Simulation summary

Q: What does DFT (PBEsol) give for a (10-10) film of TaNbN2 (about 10 Å thick)?
A: The electronic density of states near the Fermi level (within about 0.2 eV) is 0.408 states/eV per atom.

Q: What does DFT (PBEsol) give for the (001) face of cubic platinum [#225] (15.7 Å thick)?
A: The electronic density of states near the Fermi level (within about 0.2 eV) is 1.827 states/eV per atom.